Simulation summary

formula, symmetry, system, theory, remark, result
zirconium titanium molybdenum nitride (ZrTi2MoN4), #160, -, PET-MAD-S 1.6 (machine-learned potential), -, volume 10 A^3/atom
SrSc2S4, I422, -, DD-r²SCANH, -, calculated band gap 3.4 eV
Co2Fe2Ni3, Cm, -, EAM (force field), -, shear modulus (VRH average) 59.88 GPa; Hill Young's modulus E_H 159.5 GPa; ν (Hill average) 0.332; polycrystalline longitudinal sound velocity 5.255 km/s; shear sound speed (polycrystalline) 2.636 km/s; Debye temperature (elastic) 393.8 K
CsKGe2Sb2, #156, -, PET-OMat-S (machine-learned potential), -, formation energy from the elements -0.2 eV atom⁻¹
Ti3Cu, Pm-3m, +0.5% biaxial strain in the (110) plane, DFT-PBEsol, doubtful, "average in-plane normal stress (+ tensile, − compressive) 0.398 GPa"
scandium chromium germanide (ScCr2Ge2), #139, "(001) biaxial strain, ε = -0.5%", SOGGA, -, total magnetic moment per atom 0.0 μB/atom
HfNbZn6, P4/mmm, -, DFT-r2SCAN, -, calculated band gap 0.0 eV
TaAu2 intermetallic, #71, -, vdW-DF-cx, doubtful: it includes the strain energy of another functional's geometry, formation energy from the elements -0.1 eV atom⁻¹